Calculated properties

Calculations on the reaction Rh(acac)3* → Rh(CH3C(O)CHC(CH2)O)(acac)2* + H* on Rh(111) precovered with 3.8 CO per nm² (1.57 nm² cell, acac: acetylacetonate) with rev-vdW-DF2 (remark: this method missed its lab check on clean surfaces' barriers; the barrier may be too high, as the path starts above the reactants' lowest state; any barrier to entering the layer is left out) yield an energy of the transition state relative to the gas-phase reactant of -2.56 eV.

Calculations on the dissociation of adsorbed CH3CH2OH into adsorbed CH3CHOH and H on CH2CHCHCH2-precovered Mo(110) (1.8 CH2CHCHCH2 per nm²) (1.12 nm² cell) with rev-vdW-DF2 (remark: this method missed its lab check on clean surfaces' barriers; any barrier to entering the layer is left out) yield an energy of the transition state relative to the gas-phase reactant of -0.17 eV.

With RPBE//rev-vdW-DF2, we obtain for cyclo[C(CH3)CH2CH2CH2CH]* + * → cyclo[C(CH3)CH2CH2CHCH]* + H* on Al3Sc(111) (Al/Sc-terminated) an energy of the transition state relative to the gas-phase reactant of 1.29 eV.

With optB88-vdW//rev-vdW-DF2, we obtain for HCl(ads) → Cl(ads) + H(ads) on Ir(111) with 6.8 Cl atoms per nm² preadsorbed (1.03 nm² cell) (remark: the same calculation in rev-vdW-DF2 missed its lab check on clean surfaces' barriers; any barrier to entering the layer is left out) an energy of the transition state relative to the gas-phase reactant of -0.25 eV.

Calculations on the reaction Ru(EtCp)(dmpd)* → Ru(cyclo[C(CHCH3)CHCHCHCH])(dmpd)* + H* on Ru(0001) precovered with 5.0 O per nm² (1.59 nm² cell, dmpd: 2,4-dimethylpentadienyl) with RPBE//rev-vdW-DF2 (remark: the barrier may be too high, as the path starts above the reactants' lowest state; any barrier to entering the layer is left out) yield an energy of the transition state relative to the gas-phase reactant of 1.58 eV.

Calculations on CH3NH2* → CH3NH* + H* on the Al-terminated RuAl(100) surface with r2SCAN+rVV10//rev-vdW-DF2 (remark: the same calculation in rev-vdW-DF2 missed its lab check) yield an energy of the transition state relative to the gas-phase reactant of -0.13 eV.

Calculations on AlClI2(a) → AlClI(a) + I(a) on CoAl(110)-Al/Co with RPBE//rev-vdW-DF2 yield an energy of the transition state relative to the gas-phase reactant of -2.00 eV.

Calculations on Ta(CH3)3Cl2* → Ta(CH3)3Cl* + Cl* on the Si-terminated TaSi2(10-12) surface with RPBE//rev-vdW-DF2 yield an energy of the transition state relative to the gas-phase reactant of 1.10 eV.